Computed values

PBEsol (partly with r²SCAN force constants) + T-matrix and Boltzmann transport predicts that P_Al in zinc-blende aluminum antimonide (charge +1, 1 unpaired electron, no free-carrier scattering) (remark: the same calculation in r2SCAN missed its lab check on dopants that give free carriers; the defect's scattering is probably a little low; leaves out scattering by the defect's spin or reorientation; from a small supercell, whose images affect the defect strongly) has a defect concentration for a 10% reduction in lattice thermal conductivity at room temperature of 8.7e+18 cm⁻³ and a defect concentration for a 50% reduction in lattice thermal conductivity at room temperature of 1.3e+20 cm⁻³.